| Compound | Symmetry | Case | Theory | Result |
|---|---|---|---|---|
| ZnAsI | Cmcm | - | DFT (LDA) | lowest Γ-point phonon frequency excluding acoustic modes (imaginary reported as negative) 30.49 1/cm |
| sodium diselenide | Immm | - | r2SCAN+D3(BJ) | D(E) averaged from about 0.2 eV below to about 0.2 eV above EF 0.324 states/eV per atom; average Fermi velocity 6.695 10⁵ m/s |
| Li3Tl | Fm-3m | at 1.5 GPa | PET-OMAD-S (machine-learned potential) | lowest Γ-point phonon frequency excluding acoustic modes (imaginary reported as negative) 200.9 1/cm |
| Ti3Si | Pm-3n | - | DFT-HSE06 | atomic volume 15.4 Å³/atom |